Computed values

formula, functional, remark, Δ_rE for separately adsorbed species [eV]
bond scission step SiI3OC(CH3)(CHC(CH3)(O))* → SiI2OC(CH3)(CHC(CH3)(O))* + I* on the Ru/Si termination of CsCl-type RuSi(110), rev-vdW-DF2, "not checked against measurements; a lower, chelated state may have been missed", -1.85